Crystal; Space group; System; Functional; Result
In2Al3PAs4 (010); Cm, No. 8; 6.1 Å film; r²SCAN; electron affinity 4.7 eV
WCr intermetallic; -; slab model of the (001) surface, about 13 Å thick ({110} on the underlying cubic axes), with Ti for the outermost Cr; HSE; work function 5.1 eV
iridium platinum germanide IrPtGe2; P2_1/m, No. 11; (010) slab, 7.4 Å film; r²SCAN; surface energy 1.6 J/m2
barium scandium zirconium oxide Ba3ScZr2O9; P-3m1, No. 164; neutral Ba on the Zr site (BaZr), 30-atom cell; GGA-PBEsol; "mean outward shift of the defect site's first shell of neighbours 0.297 Å; largest shift of a host atom 1.274 Å"